{"formula": "LaNpN3", "sg": "Imma", "xc": "DFT-r2SCAN", "volume [Å³ per atom]": 14.8}